With r2SCAN meta-GGA, we obtain for beta-beryllium hydroxide a one-dimensional rms displacement of Be atoms at 298 K of 0.084 angstrom, a one-dimensional rms displacement of O atoms at 298 K of 0.090 angstrom and a one-dimensional rms displacement of H atoms at 298 K of 0.145 angstrom.
Calculations on PrSF in P4/nmm with r2SCAN meta-GGA yield a nearest-neighbour Pr–F distance of 2.55 angstrom and a nearest-neighbour Pr–S distance of 2.93 angstrom.
Calculations on CaAl2As2 in R-3m with r2SCAN meta-GGA yield a phonon cut-off frequency ν$_{max}$ of 433 1/cm, an average phonon frequency of 205 1/cm, a Debye characteristic temperature from the first moment of the phonon spectrum of 393 K, a largest phonon DOS gap of 85 1/cm, a zero-point vibrational energy (ZPVE) of 38.1 meV per atom and a c$_{V}$(298 K) of 0.466 J/(g K).
With HSE06 + spin-orbit coupling, we obtain for In$_{2}$CuAgS$_{4}$ in I$\bar{4}$2m an undoped electrical conductivity over relaxation time at 600 K of 0.00012 ×10¹⁸ per Ω m s and an undoped electrical conductivity over relaxation time at 900 K of 0.0082 ×10¹⁸ per Ω m s.